First-principles data

## tetragonal (P42/nmc) Hf<sub>0.5</sub>Zr<sub>0.5</sub>O<sub>2</sub> co-doped with Al on 6.25% and Y on 6.25% of the cation sites, with compensating vacancies on 3.12% of the O sites, stress-free, one quasi-random Hf14Zr14Al2Y2O62 cell
r2SCAN+rVV10 results
remark: the tetragonal cell is distorted, and is tetragonal only on average
crystal density: 7.770 g/cm3
effective polar phonon frequency ω<sub>eff</sub>: 271 1/cm

## elementary step Al(CH<sub>3</sub>O)I* + * → AlI* + CH<sub>3</sub>O* on Al-terminated Al<sub>3</sub>Ta(110)
harmonic transition-state theory on r2SCAN+rVV10//rev-vdW-DF2 results
remark: the same calculation in rev-vdW-DF2 missed its lab check on barriers; the surface itself rearranges; the saddle has no imaginary mode on a rigid slab
log10(k<sub>rev</sub>/s⁻¹) at 300 °C, per site at unit coverages: 12.9

## 3C-SiC [F-43m, cubic], point defect Er<sub>Si</sub>
HSE06 hybrid DFT results
remark: not checked against measurements; 4f levels left out
(0/1+) CTL above the VBM: 0.32 eV
(0/1+) CTL below the CBM: 1.90 eV
(1-/0) CTL above the VBM: 0.88 eV
(1-/0) CTL below the CBM: 1.34 eV
observed: SiC (4H, P63mc): defect level above the valence band = 0.75 eV (for Er, donor, DLTS)

## the gas-phase dissociative ionization e⁻ + WCp(NO) → W(NO)⁺ + Cp + 2 e⁻
ωB97M-V//ωB97X-D3(BJ) results
remark: not checked against measurements; a ground state's spin is unsure; spin-contaminated
reaction threshold energy from thermochemistry at 0 K: 12.23 eV

## gas-phase electron-impact dissociative ionization RuO + e⁻ → Ru⁺ + O + 2e⁻
PBE0-D3(BJ)//ωB97X-D3(BJ) results
remark: not checked against measurements; includes a large, rough spin-orbit shift; an atom's spin-orbit lowering may be too small
reaction threshold energy from thermochemistry at 0 K: 11.98 eV

## amorphous mixed oxide of indium, gallium and zinc in the atomic proportions 1:1:2, In atom (bonded to 5 O at 2.04 to 2.20 Å) (the lower in coupling of 2 such), defect-free, quenched sample 5
LAK on r2SCAN geometries results
remark: such values missed their lab check, which had only other elements; a learned potential made the glass
¹¹⁵In quadrupolar coupling constant C_Q: -226 MHz

## the reaction C2H4* → 2 CH2* on Ru(10-11)
RPBE//rev-vdW-DF2 results
E<sub>a</sub> from the adsorbed reactant: 0.87 eV
transition-state energy relative to the gas-phase reactant: 0.10 eV

## OH on pristine TiN(111) with an outermost Ti layer, coverage 1.08 per nm², reacted: split into O (on Ti) and H (on Ti), 1 O-H bond opened
r2SCAN+rVV10 results
remark: this method missed its lab check; the slab's magnetism is unchecked; the slab's magnetism is probably much exaggerated; other products may be lower
adsorption energy of the reacted state relative to the gas-phase molecule (negative if exothermic): -7.54 eV

## an isolated pair of neutral He and Co atoms, lowest electronic state found, head-on collision, by centre-of-mass energy
scalar-relativistic PBE0 results
remark: not checked against measurements
r<sub>min</sub> at 1 eV: 1.541 angstrom
r<sub>min</sub> at 3 eV: 1.223 angstrom
r<sub>min</sub> at 10 eV: 0.967 angstrom
r<sub>min</sub> at 30 eV: 0.754 angstrom
r<sub>min</sub> at 100 eV: 0.529 angstrom
r<sub>min</sub> at 300 eV: 0.3622 angstrom

## the aqueous equilibrium [Cr(OH)(H2O)4]⁺ ⇌ [Cr(OH)2(H2O)3] + H⁺
LC-ωPBE-D3(BJ)/SMD//B3LYP-D4 with no outer waters and a literature proton hydration energy results
remark: the same calculation in ωB97M-V/SMD missed its lab check; the method's mean absolute error on like measurements is 4.1 log units
pK_a at 25 °C: 12.4

## reaction Ni(Cp)* + O* → Ni(cyclo[CCHCHCHCH])* + OH* on Ni(111)
r2SCAN+rVV10//rev-vdW-DF2 results
remark: this method puts whole depositions too far uphill
reaction energy at infinite separation of the adsorbed species: 0.04 eV

## subsurface interstitial C under the Al/Co-terminated CoAl(110) surface, 1.5 C atoms/nm², most stable site up to 2.15 Å deep
rev-vdW-DF2 results
lowest of the three C normal-mode frequencies in a rigid host: 567 1/cm
middle of three vibrational eigenfrequencies with only the C atom free to move: 603 1/cm
C vibrational frequency (highest of three modes, frozen lattice): 678 1/cm

## a-In-Zn-O (cation ratio In:Zn = 1:2), In atom (neighbours O at 2.05, 2.07, 2.15 and 2.18 Å; nearest metal In at 3.14 Å; 5.0 Å from the defect) at an O vacancy holding one H (charge 0; as H on metal; the missing O was bonded to 1 In and 2 Zn; nearest metals Zn at 1.8 Å, Zn at 2.0 Å, In at 2.1 Å, In at 3.2 Å and Zn at 3.3 Å)
LAK on r2SCAN geometries results
remark: not checked against measurements; a learned potential made the glass; it may ionize in a larger cell; the isotropic part lacks core polarization; this form is never the stable one in HSE06
isotropic hyperfine parameter a for In-115: 1422 MHz
A<sub>min</sub>(¹¹⁵In) (hyperfine principal value of smallest magnitude): 1367 MHz
principal value of A(¹¹⁵In) with the second-largest magnitude: 1372 MHz
largest-magnitude eigenvalue of the In-115 hyperfine matrix: 1528 MHz

## bimolecular gas-phase abstraction step SiH<sub>3</sub> + MoF<sub>6</sub> → SiH<sub>3</sub>F + MoF<sub>5</sub>
ωB97M-V//ωB97X-D3(BJ) results
remark: this method missed its lab check on transition metals' reaction enthalpies
reaction enthalpy ΔH<sub>r</sub> (298 K): -285.7 kJ/mol
Gibbs free energy of the products relative to the reactants at 100 °C and 1 bar: -298.5 kJ/mol
Gibbs free energy of the products relative to the reactants at 200 °C and 1 bar: -301.4 kJ/mol
Gibbs free energy of the products relative to the reactants at 300 °C and 1 bar: -304.2 kJ/mol
Gibbs free energy of the products relative to the reactants at 400 °C and 1 bar: -306.9 kJ/mol

## lone copper adatom at an A step on Cu(111) whose edge has titanium in every second site
DFT (PBEsol) results
remark: the added element's arrangement is assumed
adatom energy at the step bottom relative to the terrace: -0.809 eV

## Mo(110), with half a layer of O in threefold hollows (2×1), etch step HBr(g) → Br (on 3 Mo) + H (on 1 O) (HBr splitting its H-Br bond, starting over Mo and O), 1.12 nm² cell
r2SCAN+rVV10 results
remark: not checked against measurements
reactant adsorption energy before reaction (negative means binding): -0.48 eV
reaction energy referenced to the separated reactants: -1.68 eV